formula & space group & case & observed & theory & remark & result \\
\hline
rhombohedral F$_3$Fe & - & - & refractive index = 1.54 (rhombohedral, single crystal, at 525 nm) & r2SCAN+U and HSE06 & - & ε$_∞$ 2.59; ionic dielectric constant ε$_{ion}$ 5.72; refractive index 1.61; birefringence 0.021; reflectance in the transparent region below the gap 0.054; electronic part of the polarisability (α$_{el}$) 4.23 Å³ per formula unit \\
In$_2$MgTe$_4$ & I$\bar{4}$, tetragonal & - & - & r2SCAN+rVV10 & - & isochoric specific heat capacity (298 K) 0.220 J g⁻¹ K⁻¹ \\
AgPSi & R3m, rhombohedral & - & - & r2SCAN meta-GGA & signs depend on the cell's orientation & r$_{33}$^ion -0.18 pm/V; r$_{13}$^ion 0.15 pm/V; r$_{22}$^ion -0.12 pm/V; r$_{51}$^ion -0.23 pm/V \\
Ba2HfO2S2 & I4/mmm & - & - & HSE06 hybrid DFT & - & ε$_∞$ 4.75; refractive index 2.18; birefringence 0.036; reflectance in the transparent region below the gap 0.138; electronic part of the polarisability (α$_{el}$) 19.5 Å³ per formula unit \\
Al$_2$N$_2$O$_3$SiSr & P2$_1$2$_1$2$_1$, orthorhombic & - & density = 3.701 g/cm³ (orthorhombic, calculated from lattice parameters) & r2SCAN meta-GGA & - & E$_{hull}$ 3 meV per atom; E$_{coh}$ 6.08 eV/atom; crystal density 3.63 g/cm^3 \\
tetragonal CsAuCl3 perovskite & I4/mmm & - & - & r2SCAN+rVV10 & - & NN Au–Cl separation 2.31 angstrom; NN Cs–Cl separation 3.69 angstrom \\
Ag$_2$GeS$_4$Sn & Pmn2$_1$, orthorhombic & - & - & r2SCAN+SOC & - & intrinsic S at 900 K 153 μV/K \\
CdC4N2H4Cl2 & C2/m & - & - & r2SCAN and r2SCAN+rVV10 & - & ε$_∞$ 3.11; ionic dielectric constant ε$_{ion}$ 1.74; refractive index 1.76; birefringence 0.169; reflectance in the transparent region below the gap 0.076; electronic part of the polarisability (α$_{el}$) 16.2 Å³ per formula unit \\
Er$_2$O$_9$Se$_3$ & P$\bar{1}$, triclinic & - & - & r2SCAN meta-GGA & - & Er-projected mean phonon frequency 131 1/cm; Se-projected mean phonon frequency 265 1/cm; O-projected mean phonon frequency 429 1/cm \\
ordered Ge$_{0.25}$Si$_{0.75}$ & P$\bar{4}$m2, tetragonal & - & - & r2SCAN+SOC & The undoped crystal's own electrons and holes change the coefficient by 10 μV/K or more up to 10¹⁸ per cm³ at 600 K and up to 10¹⁹ at 900 K, and the second set's often at heavier doping and lower temperature too. Those values hang on the gap, and on giving electrons and holes the same relaxation time. r2SCAN usually makes a gap too narrow. HSE06 gives these bands a gap of 0.89 eV & Seebeck tensor component S$_{aa}$ at room temperature without doping 280 μV/K; Seebeck tensor component S$_{aa}$ at 600 K without doping 190 μV/K; Seebeck tensor component S$_{aa}$ at 900 K without doping 119 μV/K; S$_c$ (undoped, 300 K) -218 μV/K; S$_c$ (undoped, 600 K) -54 μV/K; S$_c$ (undoped, 900 K) -2 μV/K \\
CuAu-ordered Ga$_{0.5}$Al$_{0.5}$N & - & - & - & r2SCAN meta-GGA & - & Ga-projected mean phonon frequency 244 1/cm; Al-projected mean phonon frequency 436 1/cm; N-projected mean phonon frequency 613 1/cm \\
Ag$_2$BaS$_3$SnTe & P1, triclinic & valence-band holes & - & r2SCAN+SOC & The undoped crystal's own electrons and holes change the coefficient by 10 μV/K or more up to 10¹⁸ per cm³ at 900 K, and the second set's often at heavier doping and lower temperature too. Those values hang on the gap, and on giving electrons and holes the same relaxation time. r2SCAN usually makes a gap too narrow. HSE06 gives these bands a gap of 1.31 eV & Seebeck coefficient at room temperature and a carrier concentration of 1e+18 cm⁻³ 406 μV/K; Seebeck coefficient at room temperature and a carrier concentration of 1e+19 cm⁻³ 215 μV/K; Seebeck coefficient at room temperature and a carrier concentration of 1e+20 cm⁻³ 71 μV/K \\
Ga$_2$Y & P6/mmm, hexagonal & - & - & r2SCAN meta-GGA & - & percent change in lattice parameter a per 1% change in volume 0.26; % change in c per 1% change in cell volume 0.49 \\
BiCa$_4$OP & I4mm, tetragonal & - & - & r2SCAN meta-GGA & signs depend on the cell's orientation & piezoelectric strain coefficient d$_{15}$ -2.2 pC/N; piezoelectric strain coefficient d$_{31}$ -1.5 pC/N; piezoelectric strain coefficient d$_{33}$ 6.7 pC/N \\
ZnMnScS4 & Imma & - & - & r2SCAN meta-GGA & - & Sc a-axis RMS displacement at 298 K 0.093 angstrom; rms displacement of Sc along the b axis at 298 K 0.107 angstrom; root-mean-square displacement of scandium along the c axis at 298 K 0.099 angstrom; S a-axis RMS displacement at 298 K 0.099 angstrom; rms displacement of S along the b axis at 298 K 0.103 angstrom; root-mean-square displacement of sulfur along the c axis at 298 K 0.093 angstrom \\
O$_3$SnSr & Imma, orthorhombic & - & - & r2SCAN meta-GGA & - & position of the strongest Raman peak 237 1/cm; area percentage of the strongest Raman peak 52; scattering efficiency per unit path length and solid angle of the strongest Raman peak 73 ×10⁻⁹ per cm per sr; total Raman scattering efficiency S 140 ×10⁻⁹ per cm per sr; orientationally averaged clamped-ion permittivity 3.97 \\